| Compound | Symmetry | Method | Remark | Result |
|---|---|---|---|---|
| Cu3Cd | Pm-3m | r2SCAN | - | volume per atom 13.6 Å3/atom |
| Ge3SnC4 | Pm | HSE06 | without LO-TO splitting | top zone-centre optical mode 1137 cm-1 |
| SrZnPtO4 | P2/m | MACE-MPA-0 (machine-learned potential) | - | Hill-averaged shear modulus G_H 38.37 GPa; isotropic Young's modulus in the Voigt–Reuss–Hill (VRH) scheme 102.1 GPa; highest Γ-point phonon frequency of the simulation cell 499.9 cm-1; enthalpy of mixing ΔH_mix from the Cmmm end members Zn2PtO4 and Sr2PtO4 -27.36 meV/atom; Poisson's ratio (Voigt–Reuss–Hill average) 0.331; polycrystalline longitudinal sound velocity 4.689 km/s |
| ZrCdGeO5 | C2/c | PBEsol | - | volume per atom 14.3 Å3/atom |